Calculated properties

Compound & Space group & Case & Functional & Remark & Result \\
\hline
C$_{10}$H$_{12}$N$_{2}$S$_{4}$ & No. 2 & - & rVV10 & doubtful & hole eff. mass (directional harmonic avg.) 1.649 m0 \\
La$_{4}$Cu$_{4}$O$_{4}$SSe$_{3}$ & No. 99 & [110] axis strained by +1.6%, remaining dimensions unchanged & r2SCAN meta-GGA & - & hole eff. mass (directional harmonic avg.) 0.735 m0; strain energy 2.213 meV per atom; stress along the uniaxial loading direction (positive for tension) 2.637 GPa \\
ordered TiS$_{0.5}$Se$_{1.5}$ & No. 11 & - & HSE06 hybrid DFT & - & hole eff. mass (directional harmonic avg.) 0.446 m0 \\
nitronium nitrate (nitrogen(V) oxide) & - & external pressure of 1 GPa & r2SCAN+D4 & doubtful & hole eff. mass (directional harmonic avg.) 3.030 m0 \\